interstitial N near the interface of SiO2 on Si3N4, 1.1 Å into the amorphous SiO2 from interface 2, bonded to 1 N + 1 Si at charge +1, bonded to 3 Si at charge -3
functional: DFT-HSE06
remark: one site in one model; shallow levels aren't counted; includes a wider rearrangement of the stack; the defect moves or rebonds away from this site; its depth differs with its charge
stable defect charge at E$_F$ − E$_V$ = 0, with E$_V$ that of a-Si$_3$N$_4$: 1 e
stable charge state at the CBM of amorphous Si$_3$N$_4$: -3 e